First-principles data

Y5FeNi [Cc, no. 9] by r2SCAN -> atomic volume 26.0 Å³/atom